Relaxed structures from a DFT study of AlH(CH3) adsorbed on Al/Ir-terminated IrAl(110) precovered with 2.9 CH2CHCH2 per nm²

They can include metastable forms and reference structures, such as a clean host or a free molecule. Learned potentials proposed many of the starting structures, and made any amorphous part.

A slab (Al33C10H19Ir32), relaxed in rev-vdW-DF2 with the first 32 atoms held:
94
Lattice="10.4141 0 0 -3.4714 9.8185 0 0 0 25" pbc="T T F"
Ir 0.868 1.227 6
Al 3.471 1.227 6
Ir 6.075 1.227 6
Al 8.678 1.227 6
Al 0 3.682 6
Ir 2.603 3.682 6
Al 5.207 3.682 6
Ir 7.81 3.682 6
Ir -0.868 6.136 6
Al 1.736 6.136 6
Ir 4.339 6.136 6
Al 6.943 6.136 6
Al -1.736 8.591 6
Ir 0.868 8.591 6
Al 3.471 8.591 6
Ir 6.075 8.591 6
Al 0 0 8.126
Ir 2.603 0 8.126
Al 5.207 0 8.126
Ir 7.81 0 8.126
Ir -0.868 2.455 8.126
Al 1.736 2.455 8.126
Ir 4.339 2.455 8.126
Al 6.943 2.455 8.126
Al -1.736 4.909 8.126
Ir 0.868 4.909 8.126
Al 3.471 4.909 8.126
Ir 6.075 4.909 8.126
Ir -2.603 7.364 8.126
Al 0 7.364 8.126
Ir 2.603 7.364 8.126
Al 5.207 7.364 8.126
Ir 0.889 1.215 10.236
Ir 6.084 1.224 10.216
Ir 2.597 3.677 10.231
Ir 7.801 3.681 10.233
Ir -0.853 6.125 10.224
Ir 6.089 8.583 10.22
Al 3.482 1.215 10.287
Al 8.696 1.228 10.257
Al 0.008 3.678 10.278
Al 5.214 3.685 10.274
Al 1.739 6.115 10.273
Ir 4.341 6.143 10.266
Al 6.945 6.123 10.288
Al -1.726 8.593 10.276
Ir 0.868 8.588 10.254
Al 3.476 8.586 10.262
Al 8.652 4.917 12.349
Al 0.06 7.307 12.346
Ir 4.327 9.77 12.346
Al 5.204 0.071 12.366
Al 1.82 2.402 12.368
Al 7.033 2.383 12.381
Ir -0.806 2.471 12.387
Ir 4.372 2.513 12.382
Al 3.445 4.896 12.396
Ir 2.654 7.319 12.446
Al 5.319 7.334 12.387
Ir -2.526 7.379 12.383
Al 6.892 9.816 12.372
Ir 0.867 4.847 12.481
Ir 6.083 4.83 12.48
Ir -0.85 9.756 12.492
H 2.075 7.501 13.985
Al 3.661 8.684 14.349
C 4.937 2.721 14.476
C -0.541 2.855 14.502
C 0.624 3.775 14.535
C 5.961 3.813 14.506
C -2.275 7.816 14.496
C -1.089 8.717 14.53
C 2.243 0.315 14.626
C 0.456 5.186 14.622
C 5.566 5.187 14.578
H 4.512 5.394 14.811
H 1.251 0.694 14.898
H 5.338 1.788 14.901
H 8.988 3.337 14.948
H 1.586 3.353 14.856
H 6.951 3.549 14.898
H -0.545 5.548 14.886
H -0.141 8.273 14.861
H 7.255 8.317 14.925
H 3.066 0.896 15.045
H -0.36 1.912 15.033
H 4.04 3.01 15.048
H 1.266 5.782 15.049
H 6.254 5.905 15.033
H -2.102 6.882 15.049
C 3.58 8.579 16.308
H 3.799 7.559 16.664
H 2.569 8.84 16.667
H 4.291 9.269 16.786

A slab (Al33C10H19Ir32), relaxed in rev-vdW-DF2 with the first 32 atoms held:
94
Lattice="10.4141 0 0 -3.4714 9.8185 0 0 0 25" pbc="T T F"
Ir 0.868 1.227 6
Al 3.471 1.227 6
Ir 6.075 1.227 6
Al 8.678 1.227 6
Al 0 3.682 6
Ir 2.603 3.682 6
Al 5.207 3.682 6
Ir 7.81 3.682 6
Ir -0.868 6.136 6
Al 1.736 6.136 6
Ir 4.339 6.136 6
Al 6.943 6.136 6
Al -1.736 8.591 6
Ir 0.868 8.591 6
Al 3.471 8.591 6
Ir 6.075 8.591 6
Al 0 0 8.126
Ir 2.603 0 8.126
Al 5.207 0 8.126
Ir 7.81 0 8.126
Ir -0.868 2.455 8.126
Al 1.736 2.455 8.126
Ir 4.339 2.455 8.126
Al 6.943 2.455 8.126
Al -1.736 4.909 8.126
Ir 0.868 4.909 8.126
Al 3.471 4.909 8.126
Ir 6.075 4.909 8.126
Ir -2.603 7.364 8.126
Al 0 7.364 8.126
Ir 2.603 7.364 8.126
Al 5.207 7.364 8.126
Ir 0.872 1.225 10.226
Ir 6.053 1.228 10.222
Ir 2.591 3.687 10.221
Ir 7.796 3.683 10.228
Ir -0.855 6.133 10.227
Ir 4.373 6.119 10.219
Ir 0.846 8.613 10.236
Ir 6.097 8.575 10.204
Al 3.474 1.216 10.307
Al 8.672 1.22 10.272
Al 0 3.687 10.285
Al 5.214 3.685 10.278
Al 1.739 6.133 10.277
Al 6.944 6.128 10.298
Al -1.731 8.597 10.279
Al 3.473 8.595 10.267
Ir 2.658 7.386 12.308
Ir 4.322 9.769 12.325
Al 10.32 0.01 12.389
Al 1.794 2.436 12.357
Al 7.006 2.364 12.395
Ir -0.833 2.497 12.386
Ir 4.356 2.533 12.379
Al 8.64 4.938 12.351
Al 3.434 4.971 12.376
Ir -2.546 7.398 12.385
Al 0.108 7.363 12.378
Al 5.256 7.356 12.433
Ir 0.852 4.876 12.481
Ir 6.075 4.859 12.486
Ir -0.924 9.801 12.467
Al 5.149 0.063 12.638
Al 3.236 8.735 14.37
C -0.54 2.906 14.495
C 4.757 2.861 14.486
C 0.655 3.79 14.513
C 5.886 3.831 14.516
C -2.225 7.794 14.494
C -1.079 8.74 14.511
H 1.787 9.735 14.45
C 2.206 0.33 14.616
C 0.554 5.207 14.636
C 5.665 5.237 14.615
H 1.606 3.323 14.808
H -0.099 8.344 14.815
H 1.207 0.677 14.903
H 6.855 3.44 14.852
H 9.002 3.422 14.93
H -0.421 5.609 14.934
H 4.651 5.573 14.864
H 7.292 8.246 14.948
H 3.023 0.929 15.023
H 5.019 1.909 14.972
H -0.39 1.967 15.042
H 3.866 3.287 14.977
H 1.403 5.767 15.031
H 6.448 5.865 15.045
H -1.997 6.86 15.025
C 3.729 8.375 16.244
H 4.675 7.814 16.312
H 2.953 7.787 16.762
H 3.858 9.315 16.805

A slab (Al33C10H19Ir32), relaxed in rev-vdW-DF2 with the first 32 atoms held:
94
Lattice="10.4141 0 0 -3.4714 9.8185 0 0 0 25" pbc="T T F"
Ir 0.868 1.227 6
Al 3.471 1.227 6
Ir 6.075 1.227 6
Al 8.678 1.227 6
Al 0 3.682 6
Ir 2.603 3.682 6
Al 5.207 3.682 6
Ir 7.81 3.682 6
Ir -0.868 6.136 6
Al 1.736 6.136 6
Ir 4.339 6.136 6
Al 6.943 6.136 6
Al -1.736 8.591 6
Ir 0.868 8.591 6
Al 3.471 8.591 6
Ir 6.075 8.591 6
Al 0 0 8.126
Ir 2.603 0 8.126
Al 5.207 0 8.126
Ir 7.81 0 8.126
Ir -0.868 2.455 8.126
Al 1.736 2.455 8.126
Ir 4.339 2.455 8.126
Al 6.943 2.455 8.126
Al -1.736 4.909 8.126
Ir 0.868 4.909 8.126
Al 3.471 4.909 8.126
Ir 6.075 4.909 8.126
Ir -2.603 7.364 8.126
Al 0 7.364 8.126
Ir 2.603 7.364 8.126
Al 5.207 7.364 8.126
Ir 0.854 1.239 10.23
Ir 6.047 1.249 10.245
Ir 2.628 3.667 10.239
Ir 7.826 3.667 10.239
Ir -0.87 6.134 10.231
Ir 4.324 6.148 10.237
Ir 0.883 8.585 10.231
Ir 6.086 8.592 10.232
Al 3.463 1.215 10.265
Al 8.676 1.228 10.292
Al 0.002 3.681 10.274
Al 5.208 3.686 10.256
Al 1.739 6.138 10.292
Al 6.952 6.153 10.266
Al -1.737 8.58 10.274
Al 3.473 8.595 10.275
Al 1.774 2.405 12.344
Ir 6.048 4.875 12.33
Al 5.152 0.017 12.37
Al 10.352 0.018 12.368
Al 6.996 2.407 12.371
Ir 0.804 4.881 12.387
Al 3.417 4.947 12.363
Al 8.627 4.942 12.382
Al 0.048 7.318 12.367
Al 5.261 7.324 12.396
Ir -0.898 9.749 12.382
Ir 4.341 9.745 12.389
Ir 4.334 2.429 12.485
Ir -0.819 2.49 12.476
Ir -2.581 7.401 12.483
Ir 2.63 7.421 12.473
H 3.983 2.298 14.086
Al 5.34 3.816 14.341
C 0.136 2.909 14.492
C 0.865 4.218 14.465
C -2.412 8.43 14.519
C 2.696 8.47 14.491
C -1.294 9.417 14.492
C 3.703 9.579 14.469
C 9.122 2.856 14.579
C -2.164 7.028 14.612
C 3.105 7.101 14.581
H 8.597 3.789 14.825
H 4.156 6.907 14.837
H 6.745 0.687 14.878
H 0.689 2.046 14.884
H 1.882 4.108 14.869
H -1.143 6.715 14.867
H 1.696 8.721 14.871
H 7.023 8.798 14.859
H 1.922 0.535 15.005
H 8.666 1.975 15.037
H 2.414 6.384 15.032
H 7.475 6.383 15.028
H -0.396 9.001 14.977
H 0.337 4.979 15.063
H 4.595 9.317 15.062
C 5.301 3.768 16.303
H 5.624 2.784 16.68
H 4.277 3.938 16.675
H 5.952 4.534 16.751

A slab (Al32C9H15Ir32), relaxed in rev-vdW-DF2 with the first 32 atoms held:
88
Lattice="10.4141 0 0 -3.4714 9.8185 0 0 0 25" pbc="T T F"
Ir 0.868 1.227 6
Al 3.471 1.227 6
Ir 6.075 1.227 6
Al 8.678 1.227 6
Al 0 3.682 6
Ir 2.603 3.682 6
Al 5.207 3.682 6
Ir 7.81 3.682 6
Ir -0.868 6.136 6
Al 1.736 6.136 6
Ir 4.339 6.136 6
Al 6.943 6.136 6
Al -1.736 8.591 6
Ir 0.868 8.591 6
Al 3.471 8.591 6
Ir 6.075 8.591 6
Al 0 0 8.126
Ir 2.603 0 8.126
Al 5.207 0 8.126
Ir 7.81 0 8.126
Ir -0.868 2.455 8.126
Al 1.736 2.455 8.126
Ir 4.339 2.455 8.126
Al 6.943 2.455 8.126
Al -1.736 4.909 8.126
Ir 0.868 4.909 8.126
Al 3.471 4.909 8.126
Ir 6.075 4.909 8.126
Ir -2.603 7.364 8.126
Al 0 7.364 8.126
Ir 2.603 7.364 8.126
Al 5.207 7.364 8.126
Ir 0.862 1.241 10.227
Ir 6.107 1.213 10.208
Ir 7.843 3.648 10.227
Ir 2.578 3.709 10.206
Al 5.204 3.68 10.242
Ir -0.879 6.139 10.223
Ir 4.293 6.16 10.226
Ir 0.879 8.592 10.226
Ir 6.085 8.588 10.223
Al 3.486 1.249 10.284
Al 8.685 1.232 10.312
Al -0.004 3.68 10.29
Al 1.731 6.146 10.313
Al 6.928 6.125 10.287
Al -1.738 8.587 10.287
Al 3.467 8.589 10.29
Ir 4.364 2.51 12.281
Ir 6.035 4.866 12.269
Al 10.345 0.031 12.362
Al 5.133 0.079 12.382
Al 1.819 2.421 12.37
Ir 0.796 4.886 12.398
Al 8.601 4.939 12.373
Al 0.04 7.332 12.362
Al 5.244 7.309 12.373
Ir -0.905 9.768 12.391
Ir 4.315 9.763 12.399
Al 6.931 2.448 12.485
Ir -0.832 2.491 12.493
Al 3.453 4.906 12.48
Ir -2.603 7.405 12.474
Ir 2.613 7.415 12.492
C 0.14 2.945 14.506
C 0.777 4.293 14.489
C -2.409 8.434 14.509
C 2.761 8.475 14.516
C -1.244 9.364 14.497
C 3.868 9.471 14.503
C 9.141 2.776 14.623
C -2.251 7.019 14.614
C 3.001 7.073 14.627
H 0.773 2.111 14.84
H 1.779 8.848 14.835
H 7.043 8.861 14.825
H 8.54 3.655 14.888
H 1.785 4.261 14.925
H -1.255 6.647 14.885
H 4.014 6.748 14.895
H 2.027 0.478 15.042
H 7.033 0.594 14.978
H 0.171 5.024 15.048
H 7.343 6.421 15.018
H -0.361 8.887 14.953
H 4.759 9.08 15.022
H 8.766 1.849 15.059
H 2.217 6.444 15.052
